Calculated properties

[DFT (r2SCAN)] tetragonal Pt₄Ga₃ in P4/mmm: density = 15.09 g/cm³, cohesive energy = 5.03 eV/atom, states at Fermi level = 0.21 per eV per atom
[DFT (r2SCAN)] cubic MnFeCo₂ in Fm3̄m: density = 8.26 g/cm³, cohesive energy = 4.54 eV/atom, states at Fermi level = 0.394 per eV per atom
[DFT (r2SCAN)] trigonal KV₄C₂O₂ in P3̄m1: density = 5.15 g/cm³, energy above competing phases = 79 meV/atom, cohesive energy = 5.80 eV/atom, states at Fermi level = 0.26 per eV per atom
[r²SCAN+U+rVV10] orthorhombic K₂CuMnCl₆ in Cmc2₁: density = 2.93 g/cm³, energy above competing phases = 18 meV/atom, states at Fermi level = 0.04 per eV per atom
[DFT (r2SCAN)] orthorhombic Cs₂Mn₃S₄ in C222: density = 3.91 g/cm³, energy above competing phases = 14 meV/atom, cohesive energy = 3.86 eV/atom; vs observed: Cs2Mn3S4 (orthorhombic, Ibam): density = 3.83 g/cm³ (single crystal, pycnometry)
[DFT (r2SCAN)] La2H5 in I41/amd: density = 5.30 g/cm³, energy above competing phases = -7 meV/atom, cohesive energy = 3.51 eV/atom, states at Fermi level = 0.17 per eV per atom
[DFT (PBE)] monoclinic RbTaB₂O₆ in Cm: density = 4.31 g/cm³, cohesive energy = 6.60 eV/atom
[DFT (r2SCAN)] hexagonal Pt₃Ga in P6₃/m: density = 18.07 g/cm³, energy above competing phases = 75 meV/atom, cohesive energy = 5.37 eV/atom, states at Fermi level = 0.77 per eV per atom
[DFT (r2SCAN)] L21 HoAg₂In: density = 9.95 g/cm³, energy above competing phases = -33 meV/atom, states at Fermi level = 0.33 per eV per atom
[DFT (r2SCAN)] trigonal NaBa₃CoVO₈ in P3m1: density = 5.05 g/cm³, energy above competing phases = 3 meV/atom, cohesive energy = 5.36 eV/atom
[DFT (r2SCAN)] NaFe2PN4 in Pmn21: density = 4.11 g/cm³, energy above competing phases = 51 meV/atom, cohesive energy = 4.54 eV/atom
[DFT (PBE)] VRe3 in Pm-3n: density = 17.16 g/cm³, energy above competing phases = 189 meV/atom, cohesive energy = 7.21 eV/atom, states at Fermi level = 1.09 per eV per atom